Computed values

tetragonal Ba6MgNi2W3O18 (I4/mmm) (face: (0 0 1)) was studied in DFT-r2SCAN, where its overpotential for water oxidation to O₂ equals 0.82 V, its Gibbs free energy change for converting adsorbed OH to adsorbed O equals 2.05 eV and its free energy of adsorption ΔG_ads of OH equals 0.40 eV. monoclinic Sr3PtHf2O9 (P2_1/c) was studied in DFT-r2SCAN, where its overpotential for water oxidation to O₂ equals 0.40 V, its Gibbs free energy change for converting adsorbed OH to adsorbed O equals 1.57 eV, its free energy of adsorption ΔG_ads of OH equals 0.54 eV and its absolute difference between 1.6 eV and the free energy change of the OH-to-O step equals 0.03 eV.